shorted thin-film capacitor of wurtzite-structured Al0.67Sc0.33N(0001) with Si-terminated CoSi2(111) as top and bottom electrodes, 8 cation planes thick, ordered alloy with zigzag chains of the rarer cation, fluorite-type CoSi2 strained to fit the film, abrupt single-domain model, at the interface that the polarization points toward / r2SCAN+rVV10 (remark: not checked against measurements; an electrode reconstructed) / interfacial Sc–Co contact density (Sc in the film, Co in the electrode) 4.8 per nm² / minimum distance between Sc in the film and Co in the electrode 2.84 Å / average contact length d_avg from scandium in the film to cobalt in the electrode 3.18 Å / interfacial Al–Co contact density (Al in the film, Co in the electrode) 1.2 per nm² / minimum distance between Al in the film and Co in the electrode 2.88 Å / average contact length d_avg from aluminum in the film to cobalt in the electrode 2.88 Å